## PtSSe (S-Pt-Se from the bottom) on HfS2 bilayer in AbC AbC stacking, sites labeled bottom to top, uppercase for anions and lowercase for cations, strained to the same lattice parameter
DFT-LDA results
remark: not checked against measurements
valence band maximum with respect to the top-surface vacuum level: -5.451 eV
conduction band minimum relative to the top vacuum level: -4.947 eV

## 4H-SiC (P63mc) with Mn on 6.25% of the C sites (3.0×10²¹ cm⁻³), periodic array of neutral dopants, site beside 4 Si (hexagonal), at the undoped r2SCAN lattice, site symmetry m, no spin-orbit coupling
TASK on r2SCAN geometries results
remark: not checked against measurements; another form is close in energy, and other methods may prefer it; the conduction band edge is ill-defined
change in energy on doping of the lowest minority-spin level arising from the splitting of the conduction band edge: -0.632 eV
minority-spin CB edge spectral weight in the lowest split component: 24 %
dopant-induced shift ΔE of the second-lowest sublevel of the minority-spin conduction-band edge: 0.140 eV
share of the conduction-band-edge spectral weight in its second-lowest split component (minority spin): 22 %
change on doping of the energy of the third-lowest level split off the conduction band edge, minority-spin channel: 0.236 eV
third-lowest split CB-edge level spectral weight, minority spin: 29 %

## first transition state encountered when aqueous F⁻ breaks the Si-O bond of Si(OH)2F-OSi(OH)3 (a cluster representing SiO2), 1 further explicit water, etchant at 1 mol/L, associative path; at this point: Si-F forms
B3LYP-D4/C-PCM results
Si–O(leaving group) distance: 1.632 Å
imaginary frequency (absolute value): 184 cm-1
silicon–fluorine separation along the forming bond: 2.285 Å
∠(incoming group···central atom–leaving group): 85 deg

## 6L WS2 (AbA/CaC/AbA/BcB/CaC/AbA), stacking listed bottom to top, anions in uppercase
r2SCAN+rVV10 results
remark: not checked against measurements
binding energy per interface between layers: 22.39 meV/Å^2

## alpha-aluminum(III) oxide in R-3c, substitutional zinc on the aluminum site complexed with substitutional nitrogen on the oxygen site, charge 0, spin 1, about C1 symmetry, nucleus: Al with 5 O at 1.84 to 1.97 Å and 1 N at 1.90 Å, 1.9 Å from the atom with the most spin
HSE06 hybrid DFT results
remark: the isotropic part lacks core polarization
²⁷Al isotropic hyperfine coupling constant: -21.4 MHz
²⁷Al anisotropic hyperfine constant b (A∥ = a + 2b): 1.16 MHz

## bare tetragonal SrTiO3(001), TiO2-ended, ordered monolayer of the amine C12H27N (R-NH2 → RNH2*, R = dodecyl), 3.3 molecules per nm², 1 per cell
rev-vdW-DF2 results
remark: this kind of calculation missed its lab check; such tilts were far too large
chain tilt θt away from the perpendicular to the surface: 55 deg

## wurtzite GaN with Zn on 8.33% of the cation sites and Ti on 8.33% of the cation sites, (0001) film at 0% biaxial strain, one quasi-random Ga40Zn4Ti4N48 cell, lowest unconstrained path found for polarization reversal in 48 formula units
HSE06 on r2SCAN+rVV10 geometries results
remark: not checked against measurements
energy barrier for polarization reversal: 97.4 meV per formula unit

## bare A face of InP(111) reconstructed with 2×2 periodicity, reaction SiH4(g) → SiH3* + H* (dissociative adsorption; SiH3 goes to the P atom and H to the In atom) at two bonded surface atoms (bare In and bare P), in-plane supercell area 1.80 nm²
RPBE//r2SCAN+rVV10 results
remark: r2SCAN+rVV10 missed its lab check on barriers
activation barrier from the adsorbed state: 1.16 eV
transition state energy with respect to the isolated reactants: 1.27 eV
barrier for the reverse reaction: 0.74 eV
max(Ej − Ei) over all states i and later states j of the reaction path: 1.27 eV

## gaseous Mg(NHMe)(NEtMe), name: (ethylmethylamido)(methylamido)magnesium
CCSD(T)//ωB97X-D3(BJ) results
remark: not checked against measurements
vertical ionization potential: 7.46 eV
adiabatic ionization potential: 7.19 eV
adiabatic electron affinity Eea: 0.33 eV
negative-ion vertical detachment energy: 0.95 eV

## a-InGaO (In:Ga = 3:1), O atom (of a hydroxyl; neighbours Ga at 2.08 Å (which has 6 O), In at 2.14 Å (5 O), Ga at 2.16 Å (5 O); H at 0.992 Å; 0.99 Å from the defect) at interstitial H (charge +1; as a hydroxyl; nearest metals In at 2.6 Å, Ga at 2.6 Å, Ga at 2.7 Å, In at 2.9 Å and In at 2.9 Å), broadened by 1 eV, energy scale aligned to the experimental peak of ZnO
r2SCAN with a full core hole results
remark: not checked against measurements; a learned potential made the glass
cross section at the 1st of 2 maxima in the O K-edge NEXAFS spectrum: 1.70 Mb
O K-edge absorption cross section at the 2nd of 2 peaks: 0.90 Mb

## hexagonal carborundum in P63mc, interstitial B at the C core of the basal 30° Shockley partial, 4H polytype, Burgers vector 1/3⟨1-100⟩, line along ⟨11-20⟩, glide plane (0001), core structure: glide set, with its core atoms paired along the line, one defect per 12.3 Å of line
r2SCAN meta-GGA results
nearest-neighbor distance of B in bulk, q = +1: 1.74 Å
net charge on the boron atom from Löwdin population analysis, for the bulk defect with total charge +1: -0.25 e

## wurtzite GaN in P63mc, Zn on Ga's site next to Zn on Ga's site, charge -1, spin 1/2, about Cs symmetry
PBEsol on HSE06 geometries results
N↑ − N↓ summed over all Ga atoms: 0.01 electrons
N↑ − N↓ summed over all N atoms: 0.91 electrons
N↑ − N↓ summed over all Zn atoms: 0.08 electrons

## slab model of the orthorhombic Pca21 Hf0.5Zr0.5O2 (001) surface (free-standing, 3 cation layers), c as the polar axis, Hf layers alternating with Zr layers, 26 Å² surface cell with 2 H2O added to each side and 1 H⁺ removed from the positive side and placed on the negative side
HSE06 on r2SCAN+rVV10 geometries results
remark: not checked against measurements; the bare film is only metastable; sensitive to the arrangement of H
change in ionization potential relative to the bare film (from the bulk VBM, averaged over both surfaces): -1.62 eV

## entrance-channel complex of gas-phase protonolysis, Nb(N(CH3)2)5 + N2H4 → Nb(N(CH3)2)4(NH2NH) + HN(CH3)2, in the singlet electronic state
ωB97X-D3(BJ) results
ΔS(298 K, 1 bar) relative to separated reactants: -182.2 J/(mol K)
Hirshfeld group charge Q of the atoms originating from the first reactant: -0.15 e

## cubic tantalum(IV) carbide in Fm-3m, free-standing 0.22 nm thick (100) film, 1-atom-thick layer
r2SCAN meta-GGA results
remark: not checked against measurements; magnetic here, unlike the bulk, perhaps spuriously
per-atom excess energy E_exc vs. bulk (0 K): 1.513 eV atom⁻¹
excess energy per unit nominal surface area at 0 K: 2.43 J/m2

## monoclinic zirconium(IV) oxide in P21/c, substitutional lanthanum on the zirconium site complexed with substitutional aluminum on the zirconium site, charge -1, spin 1/2, about C1 symmetry, nucleus: Zr with 7 O at 2.02 to 2.34 Å, 3.62 Å from the atom with the most spin
DD-PBE0 on HSE06 geometries results
remark: this charge is never the stable one
CQ(⁹¹Zr): -28.7 MHz
∫(ρ↑ − ρ↓) dV over the atom's Voronoi cell: -0.001 electrons

## clean Rh(111), band of the skeletal bend at CH bonded to two C and Co (mixed with the antisymmetric Co-C stretch of CH bonded to two C and Co; 2 modes per cell) at the reacting site after the step CoCp(CO)2 → Co(C5H5)(CO)* + CO*, 1.0 nm² per periodic cell
DFT (PBEsol) results
remark: not checked against measurements; the product may have lower forms
per-cell infrared absorption intensity for light polarized normal to the surface: 0.9 km/mol

## a-HfO2/a-SiO2 between TiN(001) electrodes with 1.7 extra O atoms per nm², Hf atom (bonded to 4 O at 1.95 to 2.06 Å and 1 Cl at 2.35 Å; bonded to the added Cl; 3.5 Å into the amorphous HfO2 from the electrode's outer plane) at Cl on O's site (2.4 Å into the amorphous HfO2 from the electrode's outer plane) in a stack
PBEsol ΔSCF on r2SCAN geometries results
remark: atoms' shifts narrowly missed their lab check; one small model of the interface; the stack has a lower, rebuilt form; includes a wider rearrangement of the stack; a final state screened by an electron from the metal, up to 1 eV under the poorly screened one; the oxide's binding energies are probably too high
Hf 4f binding-energy shift from gaseous HfF4 (Fermi-level reference for the solid, vacuum-level reference for the gas): -8.46 eV

## Al0.25Ga0.75N capped with Si3N4 on its polar surfaces, Ga atom (bonded to 1 H at 1.90 Å and 4 N at 1.93 to 2.02 Å; bonded to the added H; 3.3 Å into the Al0.25Ga0.75N from the interface at the metal face (0001) of Al0.25Ga0.75N) at interstitial H (charge -1; 2.6 Å into the Al0.25Ga0.75N from the interface at the metal face (0001) of Al0.25Ga0.75N) in a stack
r2SCAN ΔSCF on HSE06 geometries results
remark: atoms' shifts narrowly missed their lab check; one small model of the interface
EB(Ga 2p, with defect) − EB(Ga 2p, same atom without defect): -0.69 eV

## gas-phase reaction [Ga(SiH3)3]2 → 2 Ga(SiH3)3
a collision-limit estimate on ωB97M(2)//PBE0-D3(BJ) results
remark: not checked against measurements
upper bound on log10(k∞/s⁻¹) at 200 °C: 9.5
upper bound on log10(k∞/s⁻¹) at 300 °C: 11.2
upper bound on log10(k∞/s⁻¹) at 400 °C: 12.4

## aqueous H2O2 oxidation of the Si-C bond in a Si(OSiH3)(OH)2-CH3 cluster representing low-k SiCOH, 3 extra explicit H2O, [etchant] = 1 M, multistep oxidation pathway
r2SCAN-D4/SMD//B3LYP-D4 results
remark: this method missed its lab check; the change with temperature is unreliable
log10 of the per-bond transition state theory rate in s⁻¹ at 80 °C in 1 M etchant: -5.6

## tetragonal ordered In0.5Al0.5P in P-4m2, substitutional calcium on the aluminum site
r2SCAN meta-GGA results
net atomic charge of Ca from Bader analysis, defect charge state -1: 1.43 e

## diamond (carbon), ruthenium substitutional, charge +1, spin 1/2, about D2d symmetry, nucleus: C with 4 C at 1.53 to 1.54 Å, 5.05 Å from the atom with the most spin, mean of 4 alike
DD-PBE0 on HSE06 geometries results
isotropic HFCC for ¹³C: 2.16 MHz
axial component b of the carbon-13 hyperfine tensor (A∥ = a + 2b): 0.47 MHz
∫(ρ↑ − ρ↓) dV over the atom's Voronoi cell: 0.003 electrons

## a-In–Ga–Zn–O with cation ratio In:Ga:Zn = 2:3:1, H atom (of a hydroxyl; nearest O at 0.973 and 2.18 Å; its O has Zn at 2.08 Å (which has 5 O), In at 2.23 Å (6 O), In at 2.28 Å (7 O)) at interstitial H (charge +1; as a hydroxyl; nearest metals Zn at 2.5 Å, In at 2.7 Å, Zn at 2.7 Å, In at 2.8 Å and Ga at 3.1 Å)
r2SCAN meta-GGA results
remark: such values missed their lab check, which had only other elements; a learned potential made the glass; includes a lasting rearrangement of the glass
nuclear quadrupole coupling constant C_Q of ²H: 0.275 MHz
asymmetry ηQ of the quadrupole coupling tensor: 0.03